First-principles data

We ran HSE06 hybrid DFT on Sr2Cr2OTe2F2 [I4/mmm] (P = 12 GPa) and found that its N(E) within ~0.2 eV of EF is 0.062 states/eV per atom, its spin polarization around the Fermi energy is 100 % and its highest spin magnetic moment among all atomic sites is 3.271 μ_B.
We ran HSE06 hybrid DFT on ZrTiPt2Si2 [P-4m2] (biaxially strained by -4.5% in the (001) plane, cell otherwise fixed) and found that its theoretical minimum vertical band gap is 1.756 eV.
When CuBOSe [Cc] is calculated with DFT (PBEsol), the shortest B nearest-neighbour distance is 1.398 angstrom and the first-shell B bond distance (max.) is 1.403 angstrom.
When Nb5Mo [Cmmm] (ε_[010] = -2.4%, uniaxial) is calculated with HSE06 hybrid DFT (remark: doubtful: differences from other cells or methods may come from unequal k-meshes, smearings or other settings), the lowest zone-center optical phonon frequency (negative if imaginary) is 122.7 cm-1.
In the lab, AlNbO4 (C2/m) shows a static permittivity of 12 (ceramic, microwave frequency). When aluminum orthoniobate [I41md] is calculated with DFT (PBEsol), the static εr is 93.
We ran r2SCAN meta-GGA on ZnIn2SnAs4 [I-42m] (remark: without LO-TO splitting) and found that its highest phonon wavenumber at q = 0 (without LO–TO splitting) is 232 cm-1.
We ran DFT (PBEsol) on Sc3Hf2AlRh6 [Immm] ((010) in-plane biaxial strain of -2.4%) and found that its atomic volume is 16 Å^3/atom.
When Cd6S5Te [Cm] is calculated with PET-OMat-S (machine-learned potential), the atomic volume is 28 Å^3/atom.